Compound, Symmetry, Method, GH [GPa], Hill Young's modulus EH [GPa], Isotropic Poisson ratio (VRH), Longitudinal acoustic velocity (polycrystalline average) [km s⁻¹], Polycrystalline shear wave velocity [km s⁻¹], ΘD (elastic) [K]
monoclinic magnesium germanium nitride (MgGeN2), Cm, SevenNet-l3i5+D3(BJ) (machine-learned potential), 76.66, 196.9, 0.284, 7.621, 4.183, 609.1